Calculated properties

Formula; Symmetry; Case; Theory; Remark; Work function Φ [eV]
Mn2Fe3Ni2; C2/m; (100) surface, 4.9 Å film; LDA; not the ground state; 4.46
triclinic RhBi2(110) surface; P-1; film thickness 9.7 Å; PBEsol; -; 4.12
tetragonal CaLaS2(110) surface; P4/mmm; film thickness 17.2 Å; r2SCAN; -; 1.91
La2AgSi; -; (010) film, about 9 Å thick (on the ordered crystal's own axes), with Li for the outermost Ag; vdW-DF3-opt1; -; 3.04
MoRh2; Pnma; (001) surface, 4.1 Å film; BEEF-vdW; -; 4.45
tetragonal Nb2RhCo(110) surface; P4/mmm; film thickness 7.9 Å; LDA; -; 4.47
trigonal WMoCrC3(11-20) surface; P3m1; film thickness 5.7 Å; r2SCAN; -; 4.44
SrTl3; -; slab cut parallel to the (111) plane, ≈8-Å-thick layer; HSEsol; -; 3.29
TaW5Mo4; P4/mmm; (110) surface, 4.5 Å film; r²SCAN+rVV10+SOC; -; 4.71
Co2NiAl3; P3m1; (11-20) surface, 5.4 Å film; r2SCAN; -; 4.32
PdAu3Sn6; P3m1; (11-20) surface, 9.0 Å film; r2SCAN; -; 4.47
L12 TiIr3; Pm-3m; (311) surface, 6.9 Å film; LDA; -; 4.88
monoclinic Sr3Au4Al2(010) surface; C2/m; film thickness 9.1 Å; PBEsol; -; 3.29
monoclinic PdGa3Sn(010) surface; P2_1/m; film thickness 3.9 Å; HSEsol; -; 4.33
cubic MgScZnIn(110) surface; F-43m; film thickness 7.2 Å; r2SCAN; -; 4.13
orthorhombic TiAl2(100) surface; Pmmn; film thickness 6.2 Å; r²SCAN+rVV10; -; 3.75
monoclinic NiSn6Bi(110) surface; C2/m; film thickness 17.1 Å; r2SCAN; -; 4.26
TiNiCuAl; -; slab cut parallel to the (110) plane, thickness ~8 Å, Ir replacing the outermost Al atoms; HSEsol; -; 4.85
YbIn3; Pm-3m; (111) surface, 10.5 Å film; PBEsol; -; 3.87
orthorhombic Ta3W2C5(010) surface; Immm; film thickness 4.4 Å; r²SCAN+D3(BJ); -; 3.54
PdAu4In; C2/m; (100) surface, 4.3 Å film; PBEsol; -; 5.13
CaPtGa2; -; slab cut parallel to the (010) plane, thickness ~10 Å, Ba replacing the outermost Ca atoms; PBEsol+SOC; -; 1.84
cubic Po (polonium); Pm-3m; (311) face, film thickness 11.9 Å; r2SCAN; -; 4.68
MnP-type palladium monogermanide(110) surface; Pnma; film thickness 9.1 Å; r2SCAN; -; 4.48